Bi(001) [C2/m, No. 12], top layer Bi, then Bi / r²SCAN+rVV10 / scalar surface stress ½ Tr f (positive if tensile) 0.1 N/m